We ran PW6B95-D3(BJ)//ωB97X-D3(BJ) on the initial complex of WO2Cl2 with AlH3 on the gas-phase ligand-exchange pathway to WH(O)2Cl + AlH2Cl (total electron spin 0) (remark: not checked against measurements) and found that its ΔH_298 with respect to the isolated reactants is -141.4 kJ/mol.
We ran PBE0-D3(BJ)//ωB97X-D3(BJ) on the product complex for the gas-phase ligand-exchange reaction CrO2Cl2 + Al(CH3)3 → CrO2(CH3)Cl + Al(CH3)2Cl (total electron spin 0) (remark: not checked against measurements) and found that its ΔH_298 with respect to the isolated reactants is -154.4 kJ/mol.
When the product complex for the gas-phase ligand-exchange reaction MoCl4 + AlI3 → MoCl3I + AlClI2 (on the triplet surface) is calculated with r2SCAN-D4//ωB97X-D3(BJ) (remark: not checked against measurements), the ΔH_298 with respect to the isolated reactants is -86.9 kJ/mol.
We ran PW6B95-D3(BJ)//ωB97X-D3(BJ) on the reactant complex of the gas-phase reaction HfCpCl3 + Si(OH)(OSiH3)3 → Hf(OSi(OSiH3)3)CpCl2 + HCl (singlet; second reactant: a molecular model of a lone silanol; surface modeled: silica) (remark: not checked against measurements) and found that its ΔH_298 with respect to the isolated reactants is -68.0 kJ/mol.
When the product complex of the gas-phase abstraction TiI4 + SiH3 → TiI3 + SiH3I (doublet) is calculated with r2SCAN-D4//ωB97X-D3(BJ) (remark: not checked against measurements), the ΔH_298 with respect to the isolated reactants is -81.7 kJ/mol.
When the reactant complex of the gas-phase abstraction Ta((CH3)3CN)(N(CH3)2)3 + H → Ta((CH3)3CN)(CH3NCH2)(N(CH3)2)2 + H2 (doublet state) is calculated with PBE0-D3(BJ)//ωB97X-D3(BJ) (remark: not checked against measurements), the ΔH_298 with respect to the isolated reactants is -39.0 kJ/mol.
When the product complex of the gas-phase silylation Ru(C2H5)Cp(CO)2 + SiH4 → Ru(C2H5)(SiH3)(CO)2 + CpH (total electron spin 0) is calculated with PBE0-D3(BJ)//ωB97X-D3(BJ) (remark: not checked against measurements), the ΔH_298 with respect to the isolated reactants is 41.9 kJ/mol.
We ran PBE0-D3(BJ)//ωB97X-D3(BJ) on the reactant complex of the gas-phase reaction Ru(C2H5)Cp(CO) + HOSiH2OSiH2OH → RuH(OSiH2OSiH2OH)(C2H5)Cp(CO) (singlet; second reactant: a molecular model of a pair of neighbouring silanols; surface modeled: silica) (remark: not checked against measurements) and found that its ΔH_298 with respect to the isolated reactants is -46.5 kJ/mol.
When an intermediate minimum on the potential energy surface for the gas-phase ligand exchange InCl3 + AlI3 → InCl2I + AlClI2 (singlet state, after bond formation but before bond cleavage) is calculated with PW6B95-D3(BJ)//ωB97X-D3(BJ) (remark: not checked against measurements), the ΔH_298 with respect to the isolated reactants is -131.4 kJ/mol.
We ran ωB97M-V//ωB97X-D3(BJ) on the initial complex of ZrCl4 with Zn(C2H5)2 on the gas-phase ligand-exchange pathway to Zr(C2H5)Cl3 + Zn(C2H5)Cl (total electron spin 0) (remark: not checked against measurements) and found that its ΔH_298 with respect to the isolated reactants is -26.1 kJ/mol.
When the encounter complex in the gas-phase protolytic reaction of MoO2Cl2 with CH3OH yielding MoO2(CH3O)Cl and HCl (total electron spin 0) is calculated with PBE0-D3(BJ)//ωB97X-D3(BJ) (remark: not checked against measurements), the ΔH_298 with respect to the isolated reactants is -41.4 kJ/mol.
We ran ωB97M-V//ωB97X-D3(BJ) on the product complex of the gas-phase ligand exchange Hf(CH3O)4 + Si2H6 → HfH(CH3O)3 + CH3OSiH2SiH3 (singlet) (remark: not checked against measurements) and found that its ΔH_298 with respect to the isolated reactants is 11.2 kJ/mol.
When the initial complex of MoCl5 with Al(CH3)3 on the gas-phase ligand-exchange pathway to Mo(CH3)Cl4 + Al(CH3)2Cl (doublet state) is calculated with ωB97M-V//ωB97X-D3(BJ) (remark: not checked against measurements), the ΔH_298 with respect to the isolated reactants is -33.4 kJ/mol.
When the reactant complex of the gas-phase protolysis IrCp(CO)2 + HCOOH → Ir(HCOO)(CO)2 + CpH (total electron spin 0) is calculated with ωB97M-V//ωB97X-D3(BJ) (remark: not checked against measurements), the ΔH_298 with respect to the isolated reactants is -32.9 kJ/mol.
We ran PBE0-D3(BJ)//ωB97X-D3(BJ) on the reactant complex of the gas-phase abstraction Ru(PhEt)(chd) + H → Ru(cyclo[C(CH2CH2)CHCHCHCHCH])(chd) + H2 (doublet; PhEt: ethylbenzene, chd: 1,3-cyclohexadiene) (remark: not checked against measurements) and found that its ΔH_298 with respect to the isolated reactants is 0.7 kJ/mol.
We ran r2SCAN-D4//ωB97X-D3(BJ) on the reactant complex of the gas-phase ligand exchange Si(CH3)3(N(CH3)2) + AlH3 → SiH(CH3)3 + AlH2(N(CH3)2) (total electron spin 0) (remark: not checked against measurements) and found that its ΔH_298 with respect to the isolated reactants is -128.0 kJ/mol.
We ran ωB97M-V//ωB97X-D3(BJ) on the reactant complex of the gas-phase ligand exchange SiH3N(CH3)2 + Al(C2H5)3 → SiH2(CH2CH3)(N(CH3)2) + AlH(C2H5)2 (total electron spin 0) (remark: not checked against measurements) and found that its ΔH_298 with respect to the isolated reactants is -93.7 kJ/mol.
When the initial complex of AlF3 with SiH2I2 on the gas-phase ligand-exchange pathway to AlF2I + SiH2FI (total electron spin 0) is calculated with ωB97M-V//ωB97X-D3(BJ) (remark: not checked against measurements), the ΔH_298 with respect to the isolated reactants is -55.6 kJ/mol.
When the product complex for the gas-phase ligand-exchange reaction HfI4 + Al(CH3)3 → Hf(CH3)I3 + Al(CH3)2I (total electron spin 0) is calculated with PW6B95-D3(BJ)//ωB97X-D3(BJ) (remark: not checked against measurements), the ΔH_298 with respect to the isolated reactants is -62.6 kJ/mol.
When the reactant adduct of the vapor-phase abstraction step WF6 + SiH3 → WF5 + SiH3F (doublet state) is calculated with PW6B95-D3(BJ)//ωB97X-D3(BJ) (remark: not checked against measurements; strong spin-orbit coupling is left out), the ΔH_298 with respect to the isolated reactants is -2.6 kJ/mol.
We ran PBE0-D3(BJ)//ωB97X-D3(BJ) on an oxidative-addition intermediate in the homogeneous gas reaction between Co(CH2CHCH2)(CO)2 and H2 that produces CoH2(CH2CHCH2)(CO)2 (singlet state, after bond formation but before bond cleavage) (remark: not checked against measurements) and found that its ΔH_298 with respect to the isolated reactants is 0.3 kJ/mol.
We ran r2SCAN-D4//ωB97X-D3(BJ) on the precursor complex of the gas-phase H2O + Si(O)(OSiH3)2 reaction yielding Si(OH)2(OSiH3)2 (singlet; second reactant: a molecular model of a silanone, which is an Si=O; surface modeled: silica) (remark: not checked against measurements) and found that its ΔH_298 with respect to the isolated reactants is -90.1 kJ/mol.
We ran PW6B95-D3(BJ)//ωB97X-D3(BJ) on the intermediate complex on the reactant side of the transition state for the gas-phase insertion SiH3N(CH3)2 + SiH2 → CH3N(CH3)SiH2SiH3 (total electron spin 0) (remark: not checked against measurements) and found that its ΔH_298 with respect to the isolated reactants is -127.2 kJ/mol.
We ran PW6B95-D3(BJ)//ωB97X-D3(BJ) on the reactant complex of the gas-phase abstraction Mo(PhEt)2 + H → Mo(cyclo[C(CHCH3)CHCHCHCHCH])(PhEt) + H2 (doublet; PhEt: ethylbenzene) (remark: not checked against measurements) and found that its ΔH_298 with respect to the isolated reactants is -2.1 kJ/mol.
When an intermediate minimum on the potential energy surface for the gas-phase ligand exchange Rh(CH2CHCH2)3 + BCl3 → Rh(CH2CHCH2)2Cl + BCl2CH2CHCH2 (singlet state, after bond formation but before bond cleavage) is calculated with PW6B95-D3(BJ)//ωB97X-D3(BJ) (remark: not checked against measurements), the ΔH_298 with respect to the isolated reactants is -89.6 kJ/mol.
When an intermediate of the gas-phase reaction Hf(CH3O)(MeCp)2(CH3) + cyclo[NHSiH2NHSiH2] → Hf(NHSiH2NHSiH2OCH3)(MeCp)2(CH3) (singlet, with both the old and the new bonds; second reactant: a molecular model of a silazane ring of two Si; surface modeled: silicon nitride) is calculated with PW6B95-D3(BJ)//ωB97X-D3(BJ) (remark: not checked against measurements; a structure keeps a stray imaginary mode), the ΔH_298 with respect to the isolated reactants is -72.5 kJ/mol.
We ran ωB97M-V//ωB97X-D3(BJ) on the initial complex of SiF4 with AlCl3 on the gas-phase ligand-exchange pathway to SiClF3 + AlCl2F (total electron spin 0) (remark: not checked against measurements) and found that its ΔH_298 with respect to the isolated reactants is -30.4 kJ/mol.
When the reactant complex of the gas-phase ligand exchange Pt(acac)2 + AlH(CH3)2 → PtH(acac) + Al(acac)(CH3)2 (singlet; acac: acetylacetonate) is calculated with PBE0-D3(BJ)//ωB97X-D3(BJ) (remark: not checked against measurements), the ΔH_298 with respect to the isolated reactants is -68.4 kJ/mol.
We ran r2SCAN-D4//ωB97X-D3(BJ) on the initial complex of CuCl with BH3 on the gas-phase ligand-exchange pathway to CuH + BH2Cl (total electron spin 0) (remark: not checked against measurements) and found that its ΔH_298 with respect to the isolated reactants is -145.3 kJ/mol.
When the reactant complex of the gas-phase protolysis TiBr4 + CH3CH(CH3)OH → Ti(CH3CH(CH3)O)Br3 + HBr (singlet) is calculated with ωB97M-V//ωB97X-D3(BJ) (remark: not checked against measurements), the ΔH_298 with respect to the isolated reactants is -54.1 kJ/mol.
We ran PBE0-D3(BJ)//ωB97X-D3(BJ) on the reactant complex of the gas-phase reaction HfCpCl3 + B(OH)(OSiH3)2 → Hf(OB(OSiH3)2)Cl3 + CpH (singlet; second reactant: a molecular model of boron's hydroxyl; surface modeled: silica) (remark: not checked against measurements) and found that its ΔH_298 with respect to the isolated reactants is -32.6 kJ/mol.
We ran ωB97M-V//ωB97X-D3(BJ) on the reactant adduct of the vapor-phase abstraction step RuOF4 + SiCl3 → RuOF3 + SiCl3F (doublet state) (remark: not checked against measurements) and found that its ΔH_298 with respect to the isolated reactants is -10.7 kJ/mol.